First-principles data

When ZrTiZn (space group I4mm) (on the lattice of ZrTiAg) is calculated with PET-OMat-S (machine-learned potential) (remark: without LO-TO splitting), the highest Γ-point phonon frequency is 207 1/cm.

We ran DFT-r2SCAN on Al1 As3 Ga3 N1 (space group Pm) (remark: without LO-TO splitting) and found that its highest Γ-point phonon frequency is 517 1/cm.

We ran r2SCAN+rVV10 on Ge1 O8 Zr3 (space group I-42m) and found that its formation enthalpy is -3.34 eV/atom.

We ran DFT-PBEsol on Al1 Ga1 Rh4 Si4 (space group C2/m) and found that its bulk modulus K is 184 GPa.

We ran GFN1-xTB (tight binding) on Pt1 Rh7 (space group Fm-3m) and found that its longitudinal sound velocity vl (polycrystalline) is 4.589 km/s, its aggregate shear-wave velocity VS is 2.298 km/s and its Debye temperature ΘD from the average sound velocity is 313.5 K.

When As1 K2 Li1 (space group R3m) is calculated with WC, the atomic volume is 31.0 Å³/atom.

When Ga2 P1 Sb1 (space group R3m) is calculated with DFT-r2SCAN, the mean density of states in a window of roughly ±0.2 eV centred on EF is 0.019 states/eV per atom.

When Au1 Co2 Fe2 Ti1 (space group Imm2) is calculated with CHGNet 0.3.0 (machine-learned potential), the atomic volume is 12.9 Å³/atom.

When Sr2Ni4SiGe3 (space group Amm2) is calculated with DFT-PBEsol, the formation enthalpy is -0.57 eV/atom.

When Ca2 Cu1 Ga1 (space group Fm-3m) is calculated with WC, the bulk modulus K is 45 GPa.

We ran DFT-PBEsol on TaCr2Mn (space group F-43m) (+2.4% biaxial strain in the (111) plane) and found that its computed electronic band gap is 0.00 eV.

When Na2 P1 S4 Sc1 (space group P2/m) is calculated with MACE-MPA-0 (machine-learned potential), the bulk modulus K is 49 GPa.